Computed values

formula, symmetry, system, theory, remark, result
diamond cubic Si, -, "(Pt_Si + Na_i) complex, in its lowest form at each charge", hybrid DFT (HSE06), the spin is unsure, "(+1/0) charge transition level above the VBM at -1.5% hydrostatic volume change 0.544 eV; (+1/0) charge transition level above the VBM at +1.5% hydrostatic volume change 0.544 eV; ε(+1/0) − E_VBM at -2% (001) biaxial strain, lowest-energy orientation 0.538 eV; ε(+1/0) − E_VBM at +2% (001) biaxial strain, lowest-energy orientation 0.306 eV; (+1/0) charge transition level above the VBM at -1% strain under uniaxial stress along [110], most favorable defect orientation 0.482 eV; (+1/0) charge transition level above the VBM at +1% strain under uniaxial stress along [110], most favorable defect orientation 0.493 eV"
tetragonal Ta4N5, "I4/m, No. 87", "point defect B_i, under 1 bar each of B2H6 and H2, if no compound forms", DFT (r2SCAN), not checked against measurements, log10 of the boron solubility (atoms per host atom) at 100 °C -34.1; log10 of the boron solubility (atoms per host atom) at 400 °C -16.7; log10 of the boron solubility (atoms per host atom) at 800 °C -8.6
non-passivated (11-20) surface of 4H-SiC, -, "Cl atom (in Cl3Si; bonded to Si; one of 2 alike) of reacted SiCl4 (split into Cl3Si (on C and Si) and Cl (on Si)), coverage 0.93 per nm²", r2SCAN on r2SCAN+rVV10 geometries, other products may be lower, "Cl Bader charge (ground state) -0.72 e; Bader atomic charge q(Cl) in the core-hole final state, hole charge counted 0.02 e; extra electrons in the adsorbate's Bader volumes with the core hole relative to the ground state (overestimate of charge transfer) 0.26; initial-state Cl 2p3/2 CLS range over like atoms (max − min) 0.34 eV"
MgCp2 adsorbed on amorphous Al2O3 with 7.2 F per nm², -, "coverage 0.90 per nm², intact", r2SCAN+rVV10, "partly dissociated, with a bond stretched by over 18%; one small patch, and a learned potential made the glass; the surface is metastable, as it has a lower form; a bond of the surface opens", shortest adsorbate–surface C–Al distance 2.03 Å; shortest adsorbate–surface Mg–F distance 1.97 Å; largest Mg-C bond length change upon adsorption 1.401 Å; maximum adsorption-induced C–C bond length change -0.034 Å
ligand-exchange pathway from SiH2I2 + SiCl(CH3)3 to SiHClI2 + SiH(CH3)3 in the gas phase, -, -, ωB97X-D3(BJ), -, molar reaction entropy ΔrS at T = 298 K and p = 1 bar 5.4 J/(mol K); zero-point energy difference (products minus reactants) 0.0 kJ/mol
single interstitial Ge atom in a-Ni60Nb40, -, "relaxed from the largest voids, mean over sites", DFT (r2SCAN), this method missed its lab check; a learned potential made the glass; single hops understate the barrier to diffusion, minimum migration energy for one hop 1.29 eV
ScPtGa, Pnma, -, DFT (r2SCAN), not checked against measurements, open Fermi surface sheets as a percentage of total Fermi surface area 88 %; closed hole pocket share of the Fermi surface area 12 %
the aqueous reaction HOCl + SiH(OH)3 → HCl + Si(OH)4, -, "undissociated molecules at 1 mol/L in pure water, no explicit solvent", ωB97M-V/C-PCM//B3LYP-D4, checked against only a few measurements, ΔG of reaction (25 °C) -361.3 kJ/mol
amorphous InGaZnO4 of low density (4.75 g/cm³), -, metal atom (of those within 4 Å) whose 1s level changes most at interstitial H (charge +1), HSE06 ΔSCF on r2SCAN geometries, not checked against measurements; a learned potential made the glass; some sites aren't minima in HSE06; some sites include a lasting rearrangement of the glass, 1σ of the Zn 2p CLS (N = 12 sites with Zn as that atom) 0.33 eV
clean GaN(10-10) slab, -, "band of the antisymmetric Ga-N stretch of N bonded to three Ga and Mo (the highest in wavenumber of 3 such; one mode per cell) at the reacting site after the step MoO2Cl2 → MoO2Cl* + Cl*, 1.0 nm² cell", rev-vdW-DF2, the product may have lower forms, harmonic vibrational wavenumber ν̃ 582 cm-1
Ge(001) 2×1 surface without co-adsorbates, -, "reaction NH* → N* + H* (decomposition of an adsorbed fragment; the group's H moves to a surface Ge atom that is bonded to its site) bridging neighbouring atoms of two dimers in one row (Ge and Ge), 2.56 nm² cell", transition-state theory on rev-vdW-DF2//r2SCAN+rVV10, r2SCAN+rVV10 missed its lab check on barriers; the surface rearranged as it relaxed, lg(k/s⁻¹) at 300 °C -4.8; lg(k/s⁻¹) at 400 °C -2.1; lg(k/s⁻¹) at 500 °C -0.1
cubic CdTe, -, "point defect Zr_Cd, charge +2", DFT (r2SCAN), -, mean QTAIM charge q(Te) of 4 atoms 2.8 Å from the centre of the defect -0.77 e; mean QTAIM charge q(Cd) of 12 atoms 4.7 Å from the centre of the defect 0.60 e
the reaction SiI3* → SiI2* + I* on Si-terminated HfSi(210) (axes b < c < a), -, -, rev-vdW-DF2, further bonds break past the saddle, "transition-state Si–I bond length for the bond being broken 3.34 Å; magnitude of the imaginary vibrational wavenumber at the saddle point, slab kept rigid 2 cm-1; net charge on the adsorbate at the saddle point (Bader partitioning) -0.88 e; ZPE correction to the forward barrier 0.00 eV"
HfO2 on GaN(0001), -, Ga atom (bonded to 4 N at 1.94 to 1.98 Å; 2.0 Å from the defect's centre; 1.6 Å into the GaN from the interface at the N face (000-1) of GaN) at an N dangling bond (backed by three Ga) (charge 0; spin moment 1 μB; 1.2 Å into the GaN from the interface at the N face (000-1) of GaN) in a stack, HSE06 ΔSCF, atoms' shifts narrowly missed their lab check; one small model of the interface; the mean of any spin-split line, defect-induced shift in the Ga 2p binding energy of the same atom -0.09 eV
TiN(111) surface with every next-layer N site occupied by NH, -, "reaction N-H* + TiF4 → N-TiF3* + HF (first ligand exchange), 0.93 nm² cell", r2SCAN+rVV10, -, "d_Ti-N (new bond, final state) 1.81 Å"
dissociation of adsorbed CH3CH(CH3)O into adsorbed CH3CH(CH2)O and H on Si/Ti-terminated C54 TiSi2(131) (a < b < c setting), -, -, rev-vdW-DF2, -, "transition-state C–H bond length for the bond being broken 1.72 Å; magnitude of the imaginary vibrational wavenumber at the saddle point, slab kept rigid 527 cm-1; net charge on the adsorbate at the saddle point (Bader partitioning) -1.23 e; ZPE correction to the forward barrier -0.21 eV"
reaction Rh(acac)(cod)* → Rh(acac)* + cod* on Rh(211) precovered with 5.6 CH3 per nm², -, "1.78 nm² cell, acac: acetylacetonate, cod: 1,5-cyclooctadiene", RPBE//rev-vdW-DF2, "the layer rearranges into a higher form than its reference, and a lower one may exist; a lower path may have been missed; DFT didn't follow the whole path; the reactant is unbound in this method, so this means little", activation barrier relative to the adsorbed reactant 2.83 eV
N on O's site near the interface of Al2O3 on Al0.25Ga0.75N(0001), -, "2.9 Å into the amorphous Al2O3 from interface 2, the N face, (000-1), of Al0.25Ga0.75N against Al2O3, at a site bonded to 3 Al", TASK, one site in one model; a metastable level in HSE06; not converged with the cell's size; its depth differs with its charge; the same calculation in HSE06 missed its lab check, (+2/+1) charge transition level above the VBM of Al0.25Ga0.75N 0.95 eV
2H-WSe2, -, "point defect P_Se, 2H polytype, at the measured lattice, charge -1, C3v symmetry, local vibrational mode: the 2nd highest of 2, 2-fold degenerate", DFT (PBEsol), -, ω_harm 333 cm-1
180° domain wall on (010) in ferroelectric orthorhombic Pca2_1 HfO2 with Si substituted for Hf at the wall, -, "with the tetragonal pattern kept and the polar layers in register, at -2% biaxial strain across the polar axis, charge 0, defect at (0, 0, 0) of the non-polar parent's cell, one defect per 52 Å² of wall", HSE06 on r2SCAN+rVV10 geometries, "not checked against measurements; the wall slides freely from some places; the wall is held partway through a step, so it depends on the defects' spacing", "binding energy between defect and domain wall, Eb > 0 for attraction 0.742 eV"
the aqueous cleavage of the Ga-O bond of Ga(OH)2(H2O)-OGa(OH)2(H2O) (a cluster model of Ga2O3) by HF2⁻, -, "3 further explicit waters, etchant at 1 mol/L, a path on which the metal first binds the new group", ωB97M-V/C-PCM//B3LYP-D4, "this method missed its lab check; the metal has fewer neighbors than in many solids, so may react far more easily than its film; the metal may hold too few waters; ωB97M-V's barriers on metals are below measured ones; forms with a further bridge, which can be much lower, were left out", Gibbs energy of activation at 25 °C taken as the largest increase from the reactants or any preceding minimum 20.3 kJ/mol; base-10 logarithm of the per-bond Eyring rate in s⁻¹ at 25 °C and an etchant concentration of 1 mol L⁻¹ 9.2
decomposition of adsorbed WO(C2H4)Cl3 to adsorbed WOCl3 and adsorbed C2H4 on the W(110) surface, -, -, RPBE//rev-vdW-DF2, "only an estimate, as no saddle converged", activation barrier relative to the adsorbed reactant 0.93 eV
the aqueous oxidation of the Si-Si bond of SiHF2-SiH3 (a cluster model of silicon) by ClO⁻, -, "3 further explicit waters, etchant at 1 mol/L, multistep oxidation", LC-ωPBE-D3(BJ)/SMD//B3LYP-D4, this method missed its lab check; the vibrations don't confirm a saddle, Gibbs free energy of the first transition state (Si-O bond formation) relative to the separated reactants at 25 °C 33.4 kJ/mol
amorphous In-Ga oxide (In:Ga = 1:1), -, "Ga atom (bonded to 6 O; to 5 O without the defect; 3.95 Å from the defect) at interstitial H (charge -1; as H on metal; nearest metals In at 1.8 Å, In at 2.2 Å, In at 2.5 Å, Ga at 3.0 Å and Ga at 3.2 Å)", DFT (r2SCAN), "not checked against measurements; a learned potential made the glass; usually not the lowest form at this charge; without the cell's charged background, about 0.2 eV higher per unit of positive charge; with the core hole its sign may differ", "Ga 1s binding energy shift in the initial-state approximation, relative to the Ga mean in the pristine film -0.05 eV; initial-state chemical shift of the Ga 1s XPS binding energy from the same atom's defect-free value -0.03 eV"